First-principles data

With DFT-HSE06, we obtain for Mn on Al's site in rhombohedral LaAlO3 [R-3c] (in its lowest form at each charge) (remark: rough, as the host's stress is far from linear; not checked against measurements) a pressure coefficient of the transition level's height above the valence band (0/-1) of 47 meV/GPa and a pressure coefficient of the transition level's depth below the conduction band (0/-1) of -56 meV/GPa.

Calculations on an In atom (bonded to 5 O at 2.08 to 2.22 Å) in amorphous InGaZnO_x (In/Ga/Zn molar ratio 2/1/2) (sample 5, generated by quenching, no defect introduced) with HSE06 on r2SCAN geometries (remark: such values missed their lab check, which had only other elements; a learned potential made the glass) yield a quadrupole coupling C_Q of ¹¹⁵In of 182 MHz.

Calculations on a free-standing 3.02 nm thick (0001) film of MoP [P-6m2] (19 atomic layers, both faces Mo-terminated, with 5.5 O atoms/nm² adsorbed in an ordered layer on the top face, 300 K, current along [11-20], by projection on atomic spheres) with DFT-r2SCAN yield a share of the ballistic conductance (layer 6 from the top, P) of 0.5 %, a share of the ballistic conductance (layer 7 from the top, Mo) of 9.0 %, a share of the ballistic conductance (layer 8 from the top, P) of 0.5 %, a share of the ballistic conductance (layer 9 from the top, Mo) of 8.8 %, a share of the ballistic conductance (layer 10 from the top, P) of 0.5 % and a share of the ballistic conductance (layer 11 from the top, Mo) of 8.7 %.

Calculations on substitutional boron on an tantalum site in a-TaB2 (averaged over sites) with DFT-r2SCAN (remark: not checked against measurements; a learned potential made the glass; sites were chosen for an easy hop of the host's atom) yield a barrier to hop into a neighbouring Ta vacancy of 0.95 eV.

With harmonic transition-state theory on optB88-vdW//rev-vdW-DF2, we obtain for the reaction AlH(CH3)2* → AlH(CH3)* + CH3* on Al-terminated θ-CuAl2(001) precovered with 1.1 iPr-amd per nm² (1.83 nm² cell, iPr-amd: N,N'-diisopropylacetamidinate) (remark: the same calculation in rev-vdW-DF2 missed its lab check on clean surfaces' barriers) a log10 of the forward rate constant in s⁻¹ (200 °C) of 8.4, a log10 of the forward rate constant in s⁻¹ (300 °C) of 8.8, a log10 of the forward rate constant in s⁻¹ (400 °C) of 9.2, a log10 of the backward rate constant in s⁻¹ (300 °C, per site at unit coverages) of 8.1 and a log10 of the reaction probability per collision from the gas (300 °C, if the layer doesn't block it) of 0.0.

With PBEsol on r2SCAN geometries, we obtain for one impact of a neutral 25 eV Ar atom on Si(111), with one CH3 on each top Si atom (incident along the normal, aimed at a point 0.1 Å from the highest Si atom, on a line that passes 0.96 Å from H 2.3 Å above the top and 0.99 Å from H 2.3 Å above the top, slab at 0 K, at the moment of the greatest force on the projectile) (remark: not checked against measurements; one trajectory, not a mean) a potential energy (relative to the slab at rest and the projectile far away) of 7.69 eV.

With DFT-r2SCAN, we obtain for an O atom (bonded to 3 In and 1 Ga; 3.73 Å from the defect) at an O vacancy (charge +2; the missing O was bonded to 4 In; nearest metals In at 2.1 Å, In at 2.4 Å, In at 2.4 Å, In at 2.7 Å and In at 3.6 Å) in amorphous InGaZnO_x (In/Ga/Zn molar ratio 10/1/1) (remark: not checked against measurements; a learned potential made the glass; without the cell's charged background, about 0.2 eV higher per unit of positive charge; with the core hole its sign may differ) an initial-state O 1s binding-energy shift (relative to its element's mean in the defect-free film) of -0.04 eV and an initial-state O 1s binding-energy shift (relative to the same atom without the defect) of 0.01 eV.

Calculations on the surface reaction Ta(NH2)(HI)I4* → Ta(NH2)I4* + HI* on the N termination of ε-phase TaN(10-11) with optB88-vdW//rev-vdW-DF2 (remark: this method puts whole depositions too far uphill) yield a reaction energy (each species adsorbed separately) of -3.53 eV.

With r2SCAN+rVV10, we obtain for SiMe2(NMe2)2 adsorbed on bare GaAs(110) (coverage 0.74 per nm², intact) a shortest bond from adsorbate N to surface Ga of 2.15 Å, a largest change in Si-N bond length on adsorption of 0.124 Å, a largest change in C-N bond length on adsorption of 0.038 Å and a largest change in Si-C bond length on adsorption of -0.015 Å.

Calculations on Ge_Hf near the a-HfO2/a-SiO2 interface (layer: amorphous HfO2, distance from interface 2: 0.1 Å, bonded atoms: 7 O) with TASK (remark: one site in one model; includes a wider rearrangement of the stack; not converged with the cell's size; the same calculation in HSE06 missed its lab check) yield a transition level above valence band of amorphous HfO2 (0/-2) of 2.78 eV.

With DFT-r2SCAN, we obtain for an O atom (bonded to 3 In and 1 Zn; 3.16 Å from the defect) at an O vacancy with one H 4.2 Å away (charge -1; as H on metal; the missing O was bonded to 4 Zn; the metals nearest to the vacant site are Zn at 1.5 Å, Zn at 1.7 Å, In at 2.1 Å, Zn at 2.7 Å and Zn at 3.3 Å) in amorphous InGaZnO_x (In/Ga/Zn molar ratio 1/1/4) (remark: such values missed their lab check; a learned potential made the glass; it may ionize in a larger cell; metals trap two of the electrons, and in HSE06 such forms are almost never as stable as charge +1) a quadrupole coupling C_Q of ¹⁷O of 2.45 MHz and a field-gradient asymmetry η of 0.53.

With r2SCAN ΔSCF, we obtain for an O atom (of a hydroxyl; neighbours Ga at 1.90 Å (which has 5 O), In at 2.09 Å (6 O); H at 0.983 Å; 0.98 Å from the defect) at interstitial H (charge +1; as a hydroxyl; nearest metals Ga at 2.5 Å, Ga at 2.6 Å, Ga at 2.6 Å, Zn at 2.7 Å and In at 2.8 Å) in amorphous InGaZnO_x (In/Ga/Zn molar ratio 2/3/1) (remark: a learned potential made the glass; without the cell's charged background, about 0.2 eV higher per unit of positive charge) a core-level O 1s binding-energy shift (relative to its element's mean in the defect-free film) of 0.88 eV.